First-principles data

HSE06 run on C4H7I2NS2 (Cc, monoclinic), +2.4% axial strain along [010] at fixed cross-section finished: calculated lowest direct bandgap = 3.238 eV
M06 run on Mg3Zn3Se4Te2 (P3m1, trigonal) finished: calculated lowest direct bandgap = 2.459 eV